First-principles data

orthorhombic SnAg2GeTe4 (space group Fmm2, No. 42) was studied in DFT-HSE06, where its calculated electronic band gap equals 0.26 eV. hexagonal PuClF (space group P-6m2, No. 187) was studied in DFT-HSE06, where its calculated electronic band gap equals 1.05 eV. Within r²SCAN+rVV10, trigonal BiCdSb (space group P3m1, No. 156) is found to have a calculated electronic band gap of 0.00 eV. Within GW (G0W0@r²SCAN), rhombohedral VTiO3 (space group R-3, No. 148) is found to have a calculated electronic band gap of 0.90 eV. Within DFT-HSE06, monoclinic PbSbS2Cl (space group P21/m, No. 11) is found to have a calculated electronic band gap of 1.99 eV. orthorhombic Sc4ZnSe3 (space group Cmmm, No. 65) was studied in DFT-HSE06, where its calculated electronic band gap equals 0.00 eV. tetragonal FeK2GeTe4 (space group I-42m, No. 121) was studied in DFT-HSE06, where its calculated electronic band gap equals 1.00 eV. Within DFT-HSE06, trigonal CsSbAs2O8 (space group P-3, No. 147) is found to have a calculated electronic band gap of 4.44 eV.